Calculated properties

Crystal  Space group  Case  Functional  E_vac − E_CBM [eV]
CaMoSiO₅  C2/c, #15  (100) face, terminated by O over O and CaMoSiO, from the bulk band edges  hybrid DFT (HSE06)  3.98
RbInP2O7  P21/c  (100) surface, ending in O over O and PO, from the bulk band edges  hybrid DFT (HSE06)  2.68